Computed values

Q: What does r2SCAN give for Nb<sub>3</sub>Co<sub>4</sub>Be<sub>7</sub>B (#225)?
A: The density is 6.41 g/cm³, the cohesive energy is 5.02 eV/atom and the states at Fermi level is 0.372 per eV per atom.

Q: What does r2SCAN give for Y5ZrGe3Se3 (Cm)?
A: The density is 5.65 g/cm³, the energy above competing phases is 53 meV/atom, the cohesive energy is 5.34 eV/atom and the states at Fermi level is 0.20 per eV per atom.

Task: estimate the r2SCAN+U result for Ca8Ni15O20(PO6)(O2)7 (Pm).
Answer: density 3.75 g/cm³, energy above competing phases 168 meV/atom and states at Fermi level 0.10 per eV per atom

Q: What does r2SCAN give for LaPbGe (Cmcm)?
A: The density is 8.10 g/cm³, the energy above competing phases is 49 meV/atom, the cohesive energy is 4.23 eV/atom and the states at Fermi level is 0.40 per eV per atom.